Computed values

| compound | space group | theory | remark | direction-averaged hole mass mh (harmonic mean) [mₑ] |
|---|---|---|---|---|
| LaCaAsTe | #160 | MVS | - | 0.654 |
| Sn3Ge3Se2Te4 | #8 | rev-vdW-DF2 | doubtful: the gap is so narrow that the bands may be inverted | 0.181 |
| GaIn5AsPSb4 | #8 | HISS+SOC | doubtful: the gap is so narrow that the bands may be inverted | 0.064 |
| Pt3S4TeSe | #8 | r2SCAN+D3(BJ) | doubtful: the gap is so narrow that the bands may be inverted | 0.351 |